Calculated properties

* Sr2RuH6 (Fm-3m): DFT-LDA low-frequency dielectric constant 10.4
* TiVMo2O6 (R3, No. 146), +1.2% biaxial strain in the (0001) plane: r2SCAN meta-GGA (remark: doubtful) lattice parameter a 5.083 angstrom, c lattice constant 14.53 angstrom, crystallographic density D_x 5.925 g/cm³, mean distance to the closest neighbouring atom 2.021 angstrom, shortest O–X distance (X in the first shell) 1.961 angstrom, distance from O to its farthest first-shell neighbor 2.116 angstrom
* AgCuSn (I4mm): HSE06 hybrid DFT calculated VBM–CBM gap 0.00 eV
* Ga2Al2PAs3 (Pmm2, No. 25): HSE06 hybrid DFT calculated smallest direct gap 2.090 eV